r2SCAN+D3(BJ)-ATM predicts that Mo_Ti in tetragonal AlTiLaGe2 in I-4m2, No. 119 (on 1 of 5 sublattice sites) has a mean density of states in a window of roughly ±0.4 eV centred on EF of 0.687 states/eV per atom. SG4 predicts that Y4ZnAl3 in P4/mmm has a mean density of states in a window of roughly ±0.4 eV centred on EF of 0.508 states/eV per atom, a Hill-averaged shear modulus GH of 35.70 GPa, a Hill Young's modulus EH of 91.14 GPa, a C11 of 92.48 GPa, a C12 of 49.79 GPa and a C13 of 61.98 GPa. LDA predicts that U4Ir4GaSn in P4/m has a mean density of states in a window of roughly ±0.4 eV centred on EF of 2.365 states/eV per atom, a spin polarization near the Fermi level of 22.70 % and a highest spin magnetic moment among all atomic sites of 0.517 μ_B. revTPSS gives Y2AlCo3 in R-3m a mean density of states in a window of roughly ±0.4 eV centred on EF of 1.077 states/eV per atom.